Q: What does rev-vdW-DF2 give for Li on the Mo site in MoNTa (space group P4/nmm, No. 129) (25% Li)?
A: The near-Fermi-level density of states (DOS, window half-width ≈ 0.4 eV) is 0.436 states/eV per atom.

Task: estimate the MS1 result for a neutral Au-site vacancy in AuInNiPd (space group Pmmm, No. 47) (32-atom cell).
Answer: near-Fermi-level density of states (DOS, window half-width ≈ 0.4 eV) 0.569 states/eV per atom

Task: estimate the vdW-DF3-opt1 result for Ge on the C site (site 2 of 4) in Al₄C₄Nb₇Ti (space group P3m1, No. 156) (25% Ge).
Answer: near-Fermi-level density of states (DOS, window half-width ≈ 0.4 eV) 0.484 states/eV per atom

Q: What does PBEsol+SOC give for Au₃Pt₂Y₃ (space group P31m, No. 157)?
A: The near-Fermi-level density of states (DOS, window half-width ≈ 0.4 eV) is 0.564 states/eV per atom.